| compound | space group | case | functional | density of states within about 0.2 eV of the Fermi level [states/eV per atom] |
|---|---|---|---|---|
| r-TiAl2 | - | (001) facet, 6.0 Å thick layer | LDA | 0.418 |
| HfZrN2 | P-6m2, No. 187 | (11-20) facet, 9.4 Å thick layer | optB88-vdW | 0.452 |